Calculated properties

monoclinic Ta₈Al (C2/m, #12) / PBEsol / cell parameter along the c axis 3.358 angstrom / ρ_calc 15.54 g/cm^3 / mean nearest-neighbour distance 2.821 angstrom / average distance from Al to its 8 nearest neighbors 2.829 angstrom
monoclinic Co₁₃Pd (Cm, #8), neutral V_Co defect (site 7 of 13), Pd-rich limit, 42-atom supercell / PBEsol / E_f 2.1 eV
Sr5Pb3F (Fmmm), neutral Pb vacancy (9-fold site), 36-atom cell / HSE06 / mean density of states in a window of roughly ±0.4 eV centred on EF 0.443 states/eV per atom
tetragonal PtAg₃ (I4/mmm, #139), Au_Ag defect (site 1 of 2), substituted fraction x = 1/24 / LDA (remark: doubtful: it includes the strain energy of another functional's geometry) / energy of substitution -0.1 eV
orthorhombic OsOF₃ (Cmcm, #63), sheet, 2 monolayers / r2SCAN+D3(BJ)-ATM / calculated band-gap energy 0.0 eV
orthorhombic Mg₃Au₂In (Pmc2₁, #26), neutral V_In defect, 24-atom cell, chemical potentials of the pure elements / HSE06 (remark: doubtful: it includes the strain energy of another functional's geometry) / E_f 0.8 eV
monoclinic ordered Zn₀.₂Cd₀.₂Hg₀.₆S₀.₂Te₀.₈ (Cm, #8) / PBEsol / V/N 31 Å³/atom
wurtzite ZnS (P63mc), Mo substituting for Zn, 1 in 18 / HISS / calculated gap between the highest occupied and lowest unoccupied levels 2.159 eV